FeB2 (space group Pnma) | r2SCAN | lattice thermal conductivity along a at 300 K by the Boltzmann equation in r2SCAN: 50.58 W/(m K) | lattice thermal conductivity along b at 300 K by the Boltzmann equation in r2SCAN: 57.00 W/(m K) | lattice thermal conductivity along c at 300 K by the Boltzmann equation in r2SCAN: 51.62 W/(m K) | free path beyond which half of the heat is carried at 300 K by the Boltzmann equation in r2SCAN: 79.5 nm | mean lattice thermal conductivity with one isotope of each element at 300 K by the Boltzmann equation in r2SCAN: 55.85 W/(m K) | share of the heat-carrying phonons' scattering that is by four-phonon collisions at 300 K by the Boltzmann equation in r2SCAN: 2.0 %
CsNa$_{2}$P (space group Pmmn), (001) facet | r2SCAN | surface energy: 0.31 J/m2
Ta2O5 (space group Pmmn) | HSE06 | calculated band gap: 3.91 eV; vs measured: Ta2O5 (phase not stated): band gap 3.9 eV
Sm3TiSb5 (space group P63/mcm) | r2SCAN (remark: 4f moments left out) | net magnetic moment: 0.00 μB/atom
PrAuTe$_{2}$ (space group Pbcm) | r2SCAN+rVV10 | density: 8.57 g/cm³ | energy above competing phases: 25 meV/atom
MgAl$_{2}$GeN$_{4}$ (space group Pmn2$_{1}$) | r2SCAN | electronic permittivity by r2SCAN: 4.41
BaCo$_{2}$P$_{2}$ (space group I4/mmm) | r2SCAN+rVV10 | spin polarisation of the current, negative for the minority spin: 37 % | root-mean-square Fermi velocity: 5.05 10⁵ m/s | lowest plasma frequency of any direction: 2.63 eV | resistivity times mean free path: 14.6 10⁻¹⁶ Ω m² | resistivity times mean free path, along the best axis: 11.1 10⁻¹⁶ Ω m² | resistivity times mean free path, along the worst axis: 38.2 10⁻¹⁶ Ω m²
Ag2BeSiS4 (space group Pc) | r2SCAN+rVV10 | density: 4.17 g/cm³ | energy above competing phases: 7 meV/atom | cohesive energy: 4.07 eV/atom
skutterudite Sn3Ir2S3 (space group R-3) | r2SCAN | density: 8.28 g/cm³ | energy above competing phases: -48 meV/atom | cohesive energy: 4.67 eV/atom; vs measured: IrSn1.5S1.5 (alloy, skutterudite-type, ordered anions, R-3): density 8.42 g/cm³ (298 K, X-ray density)
ordered Hg$_{0.2}$Cd$_{0.8}$S (space group R3m) | r2SCAN | formation energy: -0.69 eV/atom
AgSbSe (space group Pmn2$_{1}$) | r2SCAN | shear modulus: 13 GPa | Young's modulus: 36 GPa
Sr3Al2O6 (space group I4/mmm), gap: HSE06, wavelength: 589, thickness: 500 | r2SCAN with independent particles and HSE06's gap, at 589 nm | refractive index at 589 nm, if that lies below the direct gap: 1.82 | birefringence at 589 nm, if that lies below the direct gap: 0.026
cubic zinc indium sulfide (space group Fd$\bar{3}$m), temperature: 900, bands: hse06, carriers: holes, doping: 19 | phonons at Γ and the response to a field (r2SCAN) | static permittivity, as AMSET was given it: 12.9 | polar phonon's effective energy: 39 meV
Al2SbP (space group I-42d) | r2SCAN+rVV10 | lattice thermal conductivity in its best direction at 300 K by the Boltzmann equation in r2SCAN: 32.69 W/(m K)
calcite-type iron borate (space group R$\bar{3}$c) | r2SCAN | largest atomic moment: 3.94 μB | magnetisation: 0.00 T | lead of parallel spins over the best other order: -165 meV per magnetic atom; vs measured: ordered moment 4.7 μB (for Fe, 77 K), saturation magnetisation 0.0115 T (300 K, weak ferromagnetic moment)
CeOs2Si2 (space group I4/mmm) | r2SCAN | density: 11.11 g/cm³ | energy above competing phases: -107 meV/atom | cohesive energy: 6.69 eV/atom | states at Fermi level: 0.82 per eV per atom
ordered Ta0.5Nb0.5CuAl (space group Amm2, No. 38), (013) surface | r2SCAN | surface energy: 2.31 J/m2
NaCl-type yttrium arsenide | r2SCAN | phonon-limited resistivity at 300 K along the best direction in r2SCAN, with any correction for spin-orbit coupling: 35.57 μΩ cm
YCdTl (space group P$\bar{6}$2m), no spin | r2SCAN | bulk modulus: 67 GPa
SrZnV(PO$_{4}$)$_{2}$ (space group P$\bar{1}$), ($\bar{1}$11) facet | r2SCAN+U | surface energy: 0.63 J/m2
SrCaFeTaO$_{6}$ (space group P2$_{1}$) | HSE06 | calculated band gap: 3.67 eV
Ti$_{3}$ZnO (space group Cmcm) | isotropic Eliashberg theory in r2SCAN | superconducting temperature by isotropic Eliashberg theory: 0.6 K
In$_{2}$AlP$_{3}$ (space group I$\bar{4}$m2) | ensemble Monte Carlo (on r2SCAN's valleys corrected by HSE06) | drift velocity of electrons at 100 kV/cm and 600 K: 0.73 10⁷ cm/s
IrP$_{3}$O$_{9}$ (space group P$\bar{1}$) | HSE06 | lattice thermal conductivity along a at 300 K by the Boltzmann equation in HSE06: 6.40 W/(m K) | lattice thermal conductivity along b at 300 K by the Boltzmann equation in HSE06: 4.82 W/(m K) | lattice thermal conductivity along c at 300 K by the Boltzmann equation in HSE06: 5.91 W/(m K) | free path beyond which half of the heat is carried at 300 K by the Boltzmann equation in HSE06: 34.7 nm | mean lattice thermal conductivity with one isotope of each element at 300 K by the Boltzmann equation in HSE06: 5.77 W/(m K) | share of the heat-carrying phonons' scattering that is by four-phonon collisions at 300 K by the Boltzmann equation in HSE06: 31.7 %